Crystal; Symmetry; System; Functional; Remark; Ionisation energy [eV]
CsKNa2Te2; P-3m1; (10-10) surface, 9.3 Å film; DFT-PBEsol; -; 3.92
SrCaSn; #216; (110)-oriented surface, 13.6 Å slab; DFT-PBEsol; -; 3.29
Zn5Se2Te3; Imm2; (100) surface, 6.3 Å film; HSE12+SOC; -; 6.02
Li2HOCl; #99; 2D sheet, 2 monolayers; rVV10; doubtful; 8.60